Computed values

Within r2SCAN, Sr3Au3In8 in C2/m (remark: metallic, and in good metals electrons carry most of the heat) is found to have a bulk over shear modulus of 2.23, a longitudinal sound speed of 3.23 km/s, a transverse sound speed of 1.71 km/s, a mean sound speed of 1.91 km/s, a Debye temperature of 194 K and a minimum lattice thermal conductivity of 0.43 W/(m K).

Within r2SCAN, intermetallic Sr₄ScIn₅ in P4/mmm, No. 123 (remark: metallic, and in good metals electrons carry most of the heat) is found to have a bulk over shear modulus of 1.76, a longitudinal sound speed of 3.50 km/s, a transverse sound speed of 1.99 km/s, a mean sound speed of 2.21 km/s, a Debye temperature of 210 K and a minimum lattice thermal conductivity of 0.42 W/(m K).

Sc2HfTiP4 in P2/m was studied in r2SCAN (remark: metallic, and in good metals electrons carry most of the heat), where its bulk over shear modulus equals 1.52, its longitudinal sound speed equals 6.65 km/s, its transverse sound speed equals 3.93 km/s, its mean sound speed equals 4.36 km/s, its Debye temperature equals 498 K and its minimum lattice thermal conductivity equals 1.2 W/(m K).

Within r2SCAN, intermetallic NbPdAu in Pnma, No. 62 (remark: metallic, and in good metals electrons carry most of the heat) is found to have a bulk over shear modulus of 2.52, a longitudinal sound speed of 4.83 km/s, a transverse sound speed of 2.46 km/s, a mean sound speed of 2.76 km/s, a Debye temperature of 324 K and a minimum lattice thermal conductivity of 0.84 W/(m K).

Na₂Mg₅(PO₄)₄ in P-1, No. 2 was studied in r2SCAN, where its bulk over shear modulus equals 1.56, its longitudinal sound speed equals 7.33 km/s, its transverse sound speed equals 4.31 km/s, its mean sound speed equals 4.78 km/s, its Debye temperature equals 636 K and its minimum lattice thermal conductivity equals 1.8 W/(m K).

intermetallic Sc₂RhIrGa₄ in Amm2, No. 38 was studied in r2SCAN (remark: metallic, and in good metals electrons carry most of the heat), where its bulk over shear modulus equals 3.55, its longitudinal sound speed equals 4.60 km/s, its transverse sound speed equals 2.08 km/s, its mean sound speed equals 2.35 km/s, its Debye temperature equals 274 K and its minimum lattice thermal conductivity equals 0.75 W/(m K).

Within r²SCAN+U, Ba₃Zr₂VO₉ (barium zirconium vanadium oxide) in C2/m, No. 12 is found to have a bulk over shear modulus of 1.59, a longitudinal sound speed of 6.88 km/s, a transverse sound speed of 4.03 km/s, a mean sound speed of 4.46 km/s, a Debye temperature of 552 K and a minimum lattice thermal conductivity of 1.4 W/(m K).

Within r²SCAN+U, LiCa₂Mn₂Si₅O₁₄(OH) in P-1, No. 2 is found to have a bulk over shear modulus of 1.88, a longitudinal sound speed of 7.30 km/s, a transverse sound speed of 4.07 km/s, a mean sound speed of 4.54 km/s, a Debye temperature of 600 K and a minimum lattice thermal conductivity of 1.7 W/(m K).

Within r2SCAN, intermetallic Nb₂NiRh₃ in Cmmm, No. 65 (remark: metallic, and in good metals electrons carry most of the heat) is found to have a bulk over shear modulus of 2.79, a longitudinal sound speed of 5.86 km/s, a transverse sound speed of 2.88 km/s, a mean sound speed of 3.24 km/s, a Debye temperature of 396 K and a minimum lattice thermal conductivity of 1.1 W/(m K).

CaAl₂O(BO₃)₂ in R32, No. 155 was studied in r2SCAN, where its bulk over shear modulus equals 2.91, its longitudinal sound speed equals 7.82 km/s, its transverse sound speed equals 3.80 km/s, its mean sound speed equals 4.27 km/s, its Debye temperature equals 539 K and its minimum lattice thermal conductivity equals 1.5 W/(m K).

YPt2ZnAl in I-4m2 was studied in r2SCAN (remark: metallic, and in good metals electrons carry most of the heat), where its bulk over shear modulus equals 4.31, its longitudinal sound speed equals 4.08 km/s, its transverse sound speed equals 1.72 km/s, its mean sound speed equals 1.94 km/s, its Debye temperature equals 220 K and its minimum lattice thermal conductivity equals 0.60 W/(m K).

Within r2SCAN, Ti2AuAl in P4/mmm (remark: metallic, and in good metals electrons carry most of the heat) is found to have a bulk over shear modulus of 2.20, a longitudinal sound speed of 5.21 km/s, a transverse sound speed of 2.77 km/s, a mean sound speed of 3.10 km/s, a Debye temperature of 363 K and a minimum lattice thermal conductivity of 0.93 W/(m K).

Within r²SCAN+U, Sr₂BiNiO₆ (strontium bismuth nickel oxide) in I4/m, No. 87 is found to have a bulk over shear modulus of 2.28, a longitudinal sound speed of 5.47 km/s, a transverse sound speed of 2.88 km/s, a mean sound speed of 3.22 km/s, a Debye temperature of 408 K and a minimum lattice thermal conductivity of 1.1 W/(m K).

intermetallic Sc₄Ni₂CuAg in R-3m, No. 166 was studied in r2SCAN (remark: metallic, and in good metals electrons carry most of the heat), where its bulk over shear modulus equals 2.82, its longitudinal sound speed equals 5.17 km/s, its transverse sound speed equals 2.54 km/s, its mean sound speed equals 2.85 km/s, its Debye temperature equals 330 K and its minimum lattice thermal conductivity equals 0.86 W/(m K).

Sr2FeRhO6 in Fm-3m was studied in r²SCAN+U (remark: metallic, and in good metals electrons carry most of the heat), where its bulk over shear modulus equals 1.88, its longitudinal sound speed equals 7.05 km/s, its transverse sound speed equals 3.94 km/s, its mean sound speed equals 4.38 km/s, its Debye temperature equals 569 K and its minimum lattice thermal conductivity equals 1.6 W/(m K).

Within r²SCAN+U, Ba₃Fe₂TiO₈ (barium iron titanium oxide) in Ama2, No. 40 is found to have a bulk over shear modulus of 1.77, a longitudinal sound speed of 5.76 km/s, a transverse sound speed of 3.27 km/s, a mean sound speed of 3.64 km/s, a Debye temperature of 445 K and a minimum lattice thermal conductivity of 1.2 W/(m K).

intermetallic LaPdAu in P-62m, No. 189 was studied in r2SCAN (remark: metallic, and in good metals electrons carry most of the heat), where its bulk over shear modulus equals 3.55, its longitudinal sound speed equals 3.41 km/s, its transverse sound speed equals 1.54 km/s, its mean sound speed equals 1.74 km/s, its Debye temperature equals 184 K and its minimum lattice thermal conductivity equals 0.45 W/(m K).

CdGa2Te2Se2 in C2 was studied in r²SCAN+rVV10, where its bulk over shear modulus equals 1.89, its longitudinal sound speed equals 3.40 km/s, its transverse sound speed equals 1.90 km/s, its mean sound speed equals 2.11 km/s, its Debye temperature equals 205 K and its minimum lattice thermal conductivity equals 0.43 W/(m K).

Ti₂Pd₂GaSb (titanium palladium gallium antimonide) in I-42d, No. 122 was studied in r2SCAN, where its bulk over shear modulus equals 2.58, its longitudinal sound speed equals 5.21 km/s, its transverse sound speed equals 2.63 km/s, its mean sound speed equals 2.95 km/s, its Debye temperature equals 332 K and its minimum lattice thermal conductivity equals 0.83 W/(m K).

Within r2SCAN, intermetallic Nb₃Rh₂Ir₃ in Pmmm, No. 47 (remark: metallic, and in good metals electrons carry most of the heat) is found to have a bulk over shear modulus of 2.17, a longitudinal sound speed of 5.58 km/s, a transverse sound speed of 2.98 km/s, a mean sound speed of 3.33 km/s, a Debye temperature of 399 K and a minimum lattice thermal conductivity of 1.0 W/(m K).

intermetallic HoNiIn in P-62m, No. 189 was studied in r2SCAN (remark: metallic, and in good metals electrons carry most of the heat), where its bulk over shear modulus equals 3.10, its longitudinal sound speed equals 3.80 km/s, its transverse sound speed equals 1.80 km/s, its mean sound speed equals 2.03 km/s, its Debye temperature equals 224 K and its minimum lattice thermal conductivity equals 0.57 W/(m K).

intermetallic YMg₃Co in P2₁/m, No. 11 was studied in r2SCAN (remark: metallic, and in good metals electrons carry most of the heat), where its bulk over shear modulus equals 2.56, its longitudinal sound speed equals 4.50 km/s, its transverse sound speed equals 2.28 km/s, its mean sound speed equals 2.56 km/s, its Debye temperature equals 274 K and its minimum lattice thermal conductivity equals 0.65 W/(m K).

Within r2SCAN, intermetallic CaPt₂In₇ in I4/mmm, No. 139 (remark: metallic, and in good metals electrons carry most of the heat) is found to have a bulk over shear modulus of 2.47, a longitudinal sound speed of 3.41 km/s, a transverse sound speed of 1.75 km/s, a mean sound speed of 1.96 km/s, a Debye temperature of 203 K and a minimum lattice thermal conductivity of 0.47 W/(m K).

Within r2SCAN, YMg3Au4 in P4/mmm (remark: metallic, and in good metals electrons carry most of the heat) is found to have a bulk over shear modulus of 2.90, a longitudinal sound speed of 3.58 km/s, a transverse sound speed of 1.74 km/s, a mean sound speed of 1.96 km/s, a Debye temperature of 218 K and a minimum lattice thermal conductivity of 0.55 W/(m K).